Calculated properties

Within PBEsol, Pb₂AlNbO₆ [Fm3̄m, No. 225] (fixed Ba₂AlNbO₆ cell) is found to have a bulk elastic modulus of 152 GPa.

Within SevenNet-0 (machine-learned potential), Nb₃MoRu₂ [P4/mmm, No. 123] is found to have a bulk elastic modulus of 195 GPa.

MgPd5Cd2 [I4/mmm] (on the lattice of MgPd5Zn2) was studied in r2SCAN, where its bulk elastic modulus equals 218 GPa.

Within HISS, Ba₅Mg [P6̄2m, No. 189] is found to have a bulk elastic modulus of 9 GPa.

Sr4SeTe3 [Cmmm] (on the lattice of Ca4SeTe3) was studied in PBEsol, where its bulk elastic modulus equals 68 GPa.

Within r2SCAN, La2Cu2AlInGa4 [Pmm2] is found to have a bulk elastic modulus of 84 GPa.

Within PET-OMat-S (machine-learned potential), Y3PbB [Pm-3m] is found to have a bulk elastic modulus of 62 GPa.

Fe₅Co₂Ni [Cmm2, No. 35] was studied in EAM (force field), where its bulk elastic modulus equals 170 GPa.